DFT results

Calculations on the (001) surface of KHg2AlS4 (space group I222) (12.7 Å film) with r2SCAN+D3(BJ)-ATM yield an ionization potential of 6.23 eV.

Calculations on a V_S[0] center (site 2 of 2) in trigonal In7GaSe6S2 (space group P3m1, #156) (supercell of 48 atoms) with r2SCANh yield a calculated maximum gap around the Fermi energy of 1.151 eV and a calculated gap between the highest occupied and lowest unoccupied levels of 1.151 eV.

With DFT-r2SCAN, we obtain for a C_N center (site 2 of 4) in tetragonal Ga6AlN7 (space group I-4m2, #119) (7.14% C substitution) (remark: doubtful: the moment doesn't fit the electron count, so bands are partly filled on this k-mesh) a total magnetic moment per cell of 0.818 μ_B and a maximum spin magnetic moment on a single atom of 0.313 μ_B.

With DD-RSH-CAM, we obtain for ScAgZrSe4 (space group Imma) a calculated maximum gap around the Fermi energy of 1.192 eV and a calculated gap between the highest occupied and lowest unoccupied levels of 1.192 eV.

Calculations on orthorhombic La2GdAl3F18 (space group Immm, #71) with SevenNet-0 (machine-learned potential) yield an E_form of -3.80 eV/atom.

With DFT-r2SCAN, we obtain for tetragonal FeCoPd2As2 (space group P-4m2, #115) (remark: doubtful) an atomic volume of 14.2 Å³ per atom.

Calculations on the (110) surface of LiNi2Si (space group Fm-3m) (7.7 Å film) with DFT-r2SCAN yield a N(E) within ~0.2 eV of EF of 0.420 states/eV per atom.

With DFT-r2SCAN, we obtain for an Al_Ga[0] center (site 2 of 3) in monoclinic InGa3Al2Sb6 (space group C2, #5) (supercell of 36 atoms) an average outward displacement of the defect's nearest neighbors of 0.009 Å and a maximum change in position of a host atom of 0.011 Å.

Calculations on a Zn_In center in monoclinic Rb2NaInI4 (space group P2/m, #10) (1 out of 4) with DFT-PBEsol yield a total magnetic moment per cell of 1 μ_B and a maximum spin magnetic moment on a single atom of 0.478 μ_B.

Calculations on an Al_Ge center (site 3 of 3) in orthorhombic Ge3Si (space group Pmc21, #26) (1 out of 24) with DFT-PBEsol yield an energy of substitution of 0.47 eV.

Calculations on Ga substituting for Ge in ScRu2Ge2 (space group I4/mmm) (10% Ga) with r2SCAN+rVV10 yield a N(E) within ~0.4 eV of EF of 0.535 states/eV per atom.

With DFT-PBEsol, we obtain for monoclinic Sr2PtZn (space group P21/m, #11) a N(E) within ~0.2 eV of EF of 0.535 states/eV per atom, a Hill shear modulus of 18.69 GPa, a Hill Young's modulus EH of 48.26 GPa, a Voigt-Reuss-Hill Poisson ratio ν_VRH of 0.291, a polycrystalline longitudinal elastic wave velocity vl of 3.107 km s⁻¹ and a transverse sound velocity vt of the polycrystalline aggregate of 1.687 km s⁻¹.

Calculations on trigonal Tl2LiMnH6 (space group P-3m1, #164) with rev-vdW-DF2 yield a calculated bandgap energy of 0.00 eV.

Calculations on the (110) surface of Sn4BiTe5 (space group I4/m) (7.0 Å film) with DFT-HSE06 (remark: doubtful: it includes the strain energy of another functional's geometry) yield a surface energy of 0.20 J m⁻².

With HSE12s, we obtain for cubic Hf3ZrCo4Ni4In4 (space group P-43m, #215) a N(E) within ~0.4 eV of EF of 0.197 states/eV per atom, a spin polarisation of the electronic states near the Fermi level of 35.27 %, a maximum spin magnetic moment on a single atom of 1.873 μ_B and an energy of mixing ΔE_mix (reference states: HfCoNiIn and ZrCoNiIn, both in space group F-43m) of 0.165 meV atom⁻¹.

Calculations on the (100) facet of tetragonal Mg3Ge2 (space group P43212, #96) (5.3 Å thick film) with DFT-r2SCAN (remark: doubtful: it includes the strain energy of another functional's geometry) yield a surface energy of 0.71 J m⁻².